hydroxylated α-Al2O3(0001), with 15.3 bridging OH per nm², C atom (in a molecule with no bond to the surface; bonded to 3 H and C) of intact adsorbed BuOH, coverage 0.73 per nm² / PBEsol ΔSCF on r2SCAN+rVV10 geometries / binding energy E_b of the carbon 1s level with respect to the vacuum level of the surface without adsorbates (calibrated to one measured line) 289.67 eV
monoclinic HfO₂(1̄11) fluorinated to 18.3 F atoms/nm², C atom (bonded to 3 H and C; C-C 1.52 Å) of intact adsorbed AlEt3, adsorbate coverage of 0.76 per nm² / PBEsol ΔSCF on r2SCAN+rVV10 geometries (remark: its lab check passed, but had no case like this; the surface is metastable, as it has a lower form; partly dissociated, with a bond stretched by over 18%; a bond of the surface opens) / binding energy E_b of the carbon 1s level with respect to the vacuum level of the surface without adsorbates (calibrated to one measured line) 290.60 eV
hydroxylated α-cristobalite SiO₂(101) (single silanols, 4.9 OH/nm²), C atom (in C7H17HfN2O2; bonded to 3 H and N; one of 2 alike) of the adsorbed product of the step O-Hf(NEtMe)3* + HCOOH → O-Hf(NEtMe)2(O2CH)* + HNEtMe (earlier: Hf(NEtMe)4 binds at O-H and loses NEtMe as HNEtMe), adsorbate coverage of 0.61 per nm² / r2SCAN ΔSCF on r2SCAN+rVV10 geometries (remark: its lab check passed, but had no case like this; the product may have lower forms) / binding energy E_b of the carbon 1s level with respect to the vacuum level of the surface without adsorbates (calibrated to one measured line) 290.80 eV
pristine β-Si₃N₄(0001), C atom (in C2H6N; bonded to 3 H and N; 1.7 Å above the adsorbate-free surface's top heavy atom) of reacted Ti(NMe2)4 (split into C6H18N3Ti (on N and Si) and C2H6N (on Si)), adsorbate coverage of 0.67 per nm² / r2SCAN ΔSCF on r2SCAN+rVV10 geometries (remark: its lab check passed, but had no case like this; the surface is metastable, as it has a lower form; other products may be lower) / binding energy E_b of the carbon 1s level with respect to the vacuum level of the surface without adsorbates (calibrated to one measured line) 290.39 eV
hydroxylated monoclinic ZrO2(-111), with 4.5 bridging OH per nm², C atom (in C4H13N2Si; bonded to 3 H and N; one of 4 alike) of the adsorbed product of the step O-H* + SiH(NMe2)3 → O-SiH(NMe2)2* + HNMe2, coverage 0.75 per nm² / r2SCAN ΔSCF on r2SCAN+rVV10 geometries (remark: its lab check passed, but had no case like this; the product may have lower forms) / binding energy E_b of the carbon 1s level with respect to the vacuum level of the surface without adsorbates (calibrated to one measured line) 290.83 eV